Simulation summary

A Zn atom (bonded to 4 O; 3.73 Å from the defect) at an O vacancy (charge 0; the missing O was bonded to 1 In and 3 Zn; nearest metals In at 1.7 Å, Zn at 1.8 Å, Zn at 1.9 Å, Zn at 2.3 Å and Zn at 3.4 Å) in amorphous indium zinc oxide with an atomic In:Zn ratio of 1:3 was studied in DFT-r2SCAN (remark: such values missed their lab check; a learned potential made the glass), where its quadrupole coupling C_Q of ⁶⁷Zn equals 29.1 MHz and its field-gradient asymmetry η equals 0.11.
Within HSE06-D3(BJ)//r2SCAN+rVV10, bis(diethylamino)silane adsorbed on methylated a-SiO$_2$ representing SiOCH, with surface densities of 2.8 nm⁻² for Si-CH$_3$ and 1.4 nm⁻² for OH (1.45 nm² surface unit cell) (remark: not checked against measurements; one patch of a glass that a learned potential made; the slab may have a lower form) is found to have a molecular adsorption energy (negative if bound) of -1.09 eV.
adsorbed CF$_2$ on a hydroxylated monoclinic HfO$_2$($\bar{1}$11) slab with 2.3 terminal OH, 2.3 bridging OH and 2.3 H$_2$O per square nanometre (molecular adsorption, coverage 0.76 nm⁻²) was studied in RPBE-D3//r2SCAN+rVV10 (remark: not checked against measurements; at best metastable, as a reacted form is lower in r2SCAN+rVV10; a bond of the surface opens), where its adsorption energy (negative if bound) equals -0.93 eV.
BuPO3H2 adsorbed on bare TiN(100) (molecular adsorption, coverage 0.56 nm⁻²) was studied in r2SCAN+rVV10 (remark: at best metastable, as a reacted form is lower in r2SCAN+rVV10), where its shortest bond from adsorbate O to surface Ti equals 2.11 Å, its shortest bond from adsorbate P to surface N equals 1.66 Å, its largest change in P-O bond length on adsorption equals 0.247 Å and its largest change in P-C bond length on adsorption equals 0.041 Å.
Within RPBE//rev-vdW-DF2, the reaction Mo((CH3)3CN)2(N(CH3)2)* → Mo((CH3)3CN)2* + N(CH3)2* on Si-terminated hexagonal MoSi2(10-11) is found to have an activation barrier from the adsorbed reactant of 0.35 eV.
Within LAK on r2SCAN geometries, an O atom (bonded to 1 In, 1 Ga and 1 Zn; 3.90 Å from the defect) at interstitial H (charge -1; as H on metal; nearest metals In at 1.8 Å, Zn at 1.9 Å, Zn at 2.1 Å, Zn at 2.3 Å and In at 3.2 Å) in amorphous InGaZnO4 (cooled at 3 K/ps) (remark: such values missed their lab check; a learned potential made the glass; usually not the lowest form at this charge; includes a lasting rearrangement of the glass) is found to have a quadrupole coupling C_Q of ¹⁷O of 4.73 MHz.
Interstitial Ni in Ta3N5 [Cmcm] was studied in DFT-HSE06, where its distance from the Ni atom to its nearest neighbour, N (charge +2) equals 2.15 Å and its distance from the Ni atom to its nearest neighbour, N (charge +1) equals 1.97 Å.
NiLuBC [P4/nmm] (geometry optimized at the r²SCAN level) was studied in PBEsol + Boltzmann transport with a constant mean free path (remark: not checked against measurements), where its transverse orbital magnetoresistance Δρ/ρ (averaged over three axes, with field times mean free path at 100 T nm) equals 0.71 %, its transverse orbital magnetoresistance Δρ/ρ (averaged over three axes, with field times mean free path at 1000 T nm) equals 21 %, its longitudinal orbital magnetoresistance Δρ/ρ (averaged over three axes, with field times mean free path at 100 T nm) equals 0.15 % and its longitudinal orbital magnetoresistance Δρ/ρ (averaged over three axes, with field times mean free path at 1000 T nm) equals 3.1 %.
perovskite-phase BaZrO$_3$ with Ca occupying 6 of the Ba sites in 8 formula units (stress-free crystal modeled by one SQS with P42mc symmetry, pseudocubic lattice constants a ≤ b ≤ c) was studied in DFT (LDA) (remark: not checked against measurements; the perovskite cell's tilts and polarity may come from its cation order), where its mean bond angle at the anions that join octahedra equals 149.0 degrees.
Interstitial Li in alpha-Al2O3 [R-3c] (in the lowest form on its migration path) was studied in DFT-r2SCAN (remark: a rival form or path lies close; not checked against measurements), where its relaxation volume (charge +1, Fermi level at the valence band top) equals 4.2 Å³ and its relaxation volume (charge +1, Fermi level at the conduction band bottom) equals 12.1 Å³.
Within B2GP-PLYP-D3(BJ)//ωB97X-D3(BJ), the gas-phase dissociative electron attachment e⁻ + C6H5I → Ph + I⁻ (parent molecule: iodobenzene) (remark: not checked against measurements) is found to have a thermochemical threshold energy at 0 K of -0.01 eV.
Sn on In's site next to a vacancy of In in bixbyite In2O3 [Ia-3] (charge -1, spin 1/2, on the In site with 6 O at a mean 2.18 Å and the In site with 6 O at a mean 2.19 Å, about C1 symmetry, nucleus: In with 6 O at 2.11 to 2.24 Å, 2.23 Å from the atom with the most spin) was studied in DD-PBE0 on HSE06 geometries (remark: this charge is never the stable one; the isotropic part lacks core polarization), where its isotropic ¹¹⁵In hyperfine coupling a equals -141 MHz and its axial ¹¹⁵In hyperfine coupling b (A∥ = a + 2b) equals 0.58 MHz.
an isolated system of one neutral chlorine atom and one neutral copper atom (lowest state found, head-on (180° c.m. scattering), c.m. energies) was studied in scalar-relativistic ωB97M-V (remark: not checked against measurements), where its distance of closest approach (at 1 eV) equals 1.535 Å, its distance of closest approach (at 3 eV) equals 1.474 Å, its distance of closest approach (at 10 eV) equals 1.338 Å, its distance of closest approach (at 30 eV) equals 1.145 Å, its distance of closest approach (at 100 eV) equals 0.895 Å and its distance of closest approach (at 300 eV) equals 0.691 Å.
Within r2SCAN+rVV10//rev-vdW-DF2, the reaction Pt(PF3)3* → Pt(PF3)2* + PF3* on Si-terminated PtSi(011) (axes b < a < c) (remark: this method puts whole depositions too far uphill) is found to have a reaction energy (each species adsorbed separately) of -0.52 eV.
Within B2GP-PLYP-D3(BJ)//ωB97X-D3(BJ), gaseous C2Cl4 (name: tetrachloroethylene) is found to have a vertical ionization energy of 9.36 eV, an adiabatic ionization energy of 9.08 eV and an adiabatic electron affinity of 0.59 eV.
Within r2SCAN molecular dynamics, the recoil ejection of SiCl from the surface of chlorine-terminated Si$_{0.5}$Ge$_{0.5}$ (100) in the 2×1 reconstruction with singly capped dimer atoms (kick along the outward normal to the group SiCl as a whole, which has 1 Si-Si and 2 Si-Ge bonds to the surface and whose Si lies 2.05 Å below the highest atom, 1.22 nm² cell at 0 K, one trajectory after a recoil of 7.958 eV) is found to have a rise of the SiCl (at 12.23 fs) of 0.59 Å, a rise of the SiCl (at 23.89 fs) of 1.07 Å, a rise of the SiCl (at 37.22 fs) of 1.53 Å, a rise of the SiCl (at 57.04 fs) of 2.08 Å, a rise of the SiCl (at 74.9 fs) of 2.51 Å and a rise of the SiCl (at 99.19 fs) of 3.03 Å.
wurtzite AlN with Ca on 8.33% of the cation sites and Si on 8.33% of the cation sites ((0001) film at 0% biaxial strain, one quasi-random Al40Ca4Si4N48 cell) was studied in DFT-PBEsol (remark: not checked against measurements), where its static permittivity perpendicular to c (at fixed strain) equals 8.93 and its static permittivity along c (at fixed strain) equals 10.65.
pseudomorphic Mg on single-layer WSe$_2$ was studied in r2SCAN+rVV10, where its biaxial misfit strain (positive if stretched) (against its own hcp (0001)) equals 3.9 %.
Within transition-state theory on optB88-vdW//r2SCAN+rVV10, the reaction HfCl4 → HfCl3* + Cl* at a full inhibitor layer of butyl(dimethylamino)dimethylsilane (bound by SiMe2(nBu)(NMe2) → SiC8H20N* + ½ H2; 2.0 per nm²) on clean tungsten (110) surface (supercell area 1.48 nm², p$_{gas}$ = 10 Pa) (remark: not checked against measurements; from a constrained structure, not a true saddle; the inhibitors move aside, over an unknown barrier; the product can fall back, so it assumes a further step that takes 1 s; the top may be a constrained point on the way into the layer; with estimated vibrations) is found to have a log10 of the net rate per site in s⁻¹, ignoring competing reactions (150 °C) of 1.8, a log10 of the net rate per site in s⁻¹, ignoring competing reactions (250 °C) of -1.2 and a log10 of the net rate per site in s⁻¹, ignoring competing reactions (350 °C) of -3.2.
The point defect C$_{\mathrm{i}}$ in Al$_7$ScN$_8$ [Cm] (ordered phase of the alloy) was studied in DFT-HSE06 (remark: a lower state may be missing; this method missed its lab check on levels), where its emission width at 300 K (hole capture at charge 0) equals 0.82 eV.
bare NiAl(110) following sulfur adsorption, 17.3 × 10¹⁴ cm⁻² S added (surface unit cell of 0.92 nm²) was studied in r2SCAN+rVV10 (remark: a rebuilt layer, which a real surface needn't reach; r2SCAN+rVV10's magnetism here may be an artefact), where its number of broken back bonds in the cell equals 45.
Within DFT-r2SCAN, the Si-terminated fluorite NiSi2(111) / 4 atomic planes of bcc Ta(110) / Si-terminated fluorite NiSi2(111) junction (bottom layer first, near-coincidence cell with 5, 8 and 5 surface unit cells, strain no more than 1.2%, twist angles between neighbouring crystals' close-packed directions θ$_1$ = 25°, θ$_2$ = 25°, parallel lead orientations (no twin)) (remark: this method missed its lab check; an idealized interface) is found to have a work of adhesion (between the Ta and the upper NiSi2) of 3.33 J/m².
a reconstructed, initially clean β-Si$_3$N$_4$(0001) slab with 3 F substituted for each of 4.0 N atoms per nm² (surface unit cell of 1.50 nm²) was studied in r2SCAN+rVV10 (remark: a rebuilt layer, which a real surface needn't reach), where its shift of the vacuum level from the unmodified surface (against the potential deep in the slab) equals 1.12 eV.
Sc-doped wurtzite GaN with Sc on 50% of cation sites, confined to alternate (0001) planes (Ga$_{24}$Sc$_{24}$N$_{48}$ supercell, cell shape and volume relaxed to zero stress) was studied in DFT-HSE06 (remark: not checked against measurements), where its static permittivity perpendicular to c (at fixed strain) equals 11.23 and its static permittivity along c (at fixed strain) equals 12.80.
Within ωB97M-V//r2SCAN+rVV10, Si$_2$Cl$_6$/Si(100)-(2×1)-H (one H bonded to each dimer atom) (molecular adsorption, coverage 0.85 nm⁻²) (remark: not checked against measurements) is found to have an adsorption energy (negative if bound) of -0.64 eV.
The point defect In$_{\mathrm{Al}}$ in L12 scandium trialuminide [Pm$\bar{3}$m] was studied in RPBE (remark: not checked against measurements), where its relaxation volume equals 7.8 Å³, its slope of the formation energy with tensile biaxial strain in the (001) plane (minimum over orientations) equals -71 meV/%, its slope of the formation energy with tensile biaxial strain in the (001) plane (maximum over orientations) equals -59 meV/%, its slope of the formation energy with tensile strain under uniaxial stress along [100] (minimum over orientations) equals -29 meV/% and its slope of the formation energy with tensile strain under uniaxial stress along [100] (maximum over orientations) equals -20 meV/%.
the aqueous reaction with reactants H$_2$O and GeH$_2$(SiH$_3$)$_2$ and products H$_2$ and GeH(OH)(SiH$_3$)$_2$ (purely implicit solvation in pure water, undissociated molecules at 1 M) was studied in ωB97M-V/SMD//B3LYP-D4 (remark: checked against only a few measurements), where its Gibbs energy of reaction at 25 °C equals 11.5 kJ/mol and its electronic energy of reaction equals 24.3 kJ/mol.
Within DFT-HSE06, Si on N's site in wurtzite AlN [P63mc] (charge +1, spin 1, about Cs symmetry, nucleus: N with 4 Al at 1.86 to 1.89 Å, 3.05 Å from the atom with the most spin) is found to have an isotropic ¹⁴N hyperfine coupling a of 4.34 MHz, an axial ¹⁴N hyperfine coupling b (A∥ = a + 2b) of 1.40 MHz, a net spin on the atom (in its Voronoi cell) of 0.051 electrons, a net s spin on the atom (in its PAW sphere) of 0.004 electrons and a net p spin on the atom (in its PAW sphere) of 0.035 electrons.
Within r2SCAN-D4//ωB97X-D3(BJ), the gas-phase ion-pair formation e⁻ + RuO(OH)2 → RuO(OH)⁺ + OH⁻ + e⁻ (remark: not checked against measurements; a ground state's spin is unsure) is found to have a thermochemical threshold energy at 0 K of 10.63 eV.
Within r2SCAN+rVV10, the reaction Si-H + HBr → Si-Br + H2 of one molecule with one Si-H bond in amorphous silicon nitride with 20 at.% incorporated H (SiN:H, simulated as Si$_{44}$N$_{62}$H$_{26}$) (at one 1.48 Å bond picked for a low transition state, with the attacked Si bonded to H at 1.48, N at 1.72, N at 1.73 and N at 1.75 Å, and the leaving H to 1 Si, in the product) (remark: the glass is a bond-switching model) is found to have a distance from the attacked Si to the molecule's Br of 2.26 Å.
polar orthorhombic (Pca21) Hf0.5Zr0.5O2 with Gd on 3.12% of the cation sites, Sc on 3.12% of the cation sites and compensating vacancies on 1.56% of the O sites (stress-free, one quasi-random Hf15Zr15GdScO63 cell, single domain, axis 1 the long one and 3 along the polarization as counted from fluorite) was studied in DFT-PBEsol (remark: not checked against measurements), where its elastic constant C44 equals 81 GPa, its elastic constant C55 equals 78 GPa and its elastic constant C66 equals 112 GPa.
BHCl(a) → BH(a) + Cl(a) on the Rh(111) facet was studied in harmonic transition-state theory on RPBE//rev-vdW-DF2, where its log10 of the forward rate constant in s⁻¹ (200 °C) equals 11.0, its log10 of the forward rate constant in s⁻¹ (300 °C) equals 11.3, its log10 of the forward rate constant in s⁻¹ (400 °C) equals 11.5 and its log10 of the backward rate constant in s⁻¹ (300 °C, per site at unit coverages) equals 5.6.